* θ-CuAl2 (101)[010] STGB containing Sn substituted for Al, 1.08 solute atoms per nm²: r2SCAN meta-GGA (remark: not checked against measurements; a lower structure of the clean boundary exists) minimum E_seg with respect to an equivalent bulk CuAl2 site (negative if bound) -0.38 eV